Calculations on the point defect Ga(P) in 2H-GaP with r2SCAN with HSE06 band edges yield a trap level Et − Ev (+/0) of 0.32 eV, a donor ionization energy (+/0) of 1.85 eV, an acceptor ionization energy (0/-) of 0.70 eV, a trap depth Ec − Et (0/-) of 1.46 eV, a trap level Et − Ev (-/2-) of 1.19 eV and a trap depth Ec − Et (-/2-) of 0.97 eV.

With r2SCAN+rVV10 with HSE06 band edges, we obtain for Ba on Cs's site in CsPrS2 [R-3m] (remark: further charges may be stable; 4f levels left out) a trap level Et − Ev (+/0) of 2.96 eV and a donor ionization energy (+/0) of 0.04 eV.

Calculations on N on O's site next to N on O's site in ZrSiO4 [I41/amd] with HSE06 (remark: the host may rearrange around N_O–N_O(+3)) yield a trap level Et − Ev (3+/+) of 1.88 eV and a trap depth Ec − Et (3+/+) of 4.57 eV.

Calculations on the point defect V(O) in gittinsite (CaZrSi₂O₇) (site 2b at 0 0.23 0.5) with DD-RSH-CAM (remark: further charges may be stable) yield a trap level Et − Ev (2+/0) of 5.65 eV and a trap depth Ec − Et (2+/0) of 3.03 eV.

With r2SCAN+rVV10 with HSE06 band edges, we obtain for the point defect V(Ca) in BaCaMgAsP [No. 36] an acceptor ionization energy (0/-) of 0.02 eV, a trap depth Ec − Et (0/-) of 1.29 eV, a trap level Et − Ev (-/2-) of 0.09 eV and a trap depth Ec − Et (-/2-) of 1.22 eV.

With r2SCAN with HSE06 band edges, we obtain for the point defect Cdᵢ in Ag₂CdO₄ [No. 88] (remark: further charges may be stable) a trap level Et − Ev (2+/0) of 1.58 eV and a trap depth Ec − Et (2+/0) of 0.57 eV.

Calculations on the Ga(Cd)–Hᵢ pair in CdTe with HSE06 yield a trap level Et − Ev (2+/0) of 0.62 eV and a trap depth Ec − Et (2+/0) of 0.90 eV.

With DD-RSH-CAM, we obtain for the point defect V(Br) in CsNiCl3-type CsCdBr₃ a trap level Et − Ev (+/-) of 4.07 eV and a trap depth Ec − Et (+/-) of 1.67 eV.

With r2SCAN with HSE06 band edges, we obtain for the point defect V(O) in SrC₂O₂N₂ [No. 161] (site 18b at 0.17 0.42 0.54) (remark: further charges may be stable) a trap level Et − Ev (-/2-) of 5.06 eV and a trap depth Ec − Et (-/2-) of 0.32 eV.

With DD-RSH-CAM, we obtain for Tb vacancy in TbBi2O4Br [P4/mmm] (remark: further charges may be stable; 4f levels left out) a trap level Et − Ev (0/3-) of 1.25 eV and a trap depth Ec − Et (0/3-) of 1.59 eV.

With DD-RSH-CAM, we obtain for the point defect V(Ba) in Ba₆Sc₂Al₄O₁₅ [No. 13] (site 4g at 0.03 0.25 0.59) an acceptor ionization energy (0/-) of 2.38 eV, a trap depth Ec − Et (0/-) of 4.53 eV, a trap level Et − Ev (-/2-) of 2.41 eV and a trap depth Ec − Et (-/2-) of 4.50 eV.

With r2SCAN with HSE06 band edges, we obtain for a vanadium substitutional on W in WN₂ [No. 227] an acceptor ionization energy (0/-) of 0.57 eV and a trap depth Ec − Et (0/-) of 0.80 eV.

With r2SCAN with HSE06 band edges, we obtain for the point defect V(Sr) in ordered Sr₀.₂₅Ca₀.₇₅HfO₃ [No. 6] (remark: further charges may be stable) a trap level Et − Ev (3+/2+) of 0.63 eV, a trap depth Ec − Et (3+/2+) of 5.44 eV, a trap level Et − Ev (-/2-) of 1.36 eV and a trap depth Ec − Et (-/2-) of 4.71 eV.

With HSE06, we obtain for the point defect Hᵢ in Cu₂MgSiSeS₃ [No. 8] (remark: further charges may be stable) a trap level Et − Ev (+/-) of 1.20 eV and a trap depth Ec − Et (+/-) of 1.49 eV.

With r2SCAN with HSE06 band edges, we obtain for the point defect Cr(Mg) in Mg₄TiN₄ [No. 2] (site 2i at 0.25 0.74 0.5) a trap level Et − Ev (3+/2+) of 0.21 eV, a trap depth Ec − Et (3+/2+) of 2.57 eV, a trap level Et − Ev (2+/+) of 1.39 eV, a trap depth Ec − Et (2+/+) of 1.39 eV, a trap level Et − Ev (+/0) of 2.32 eV and a donor ionization energy (+/0) of 0.46 eV.

Calculations on interstitial As in Ga7AlAs8 [F-43m] with HSE06 yield a trap level Et − Ev (+/0) of 0.85 eV, a donor ionization energy (+/0) of 0.61 eV, an acceptor ionization energy (0/-) of 0.97 eV and a trap depth Ec − Et (0/-) of 0.49 eV.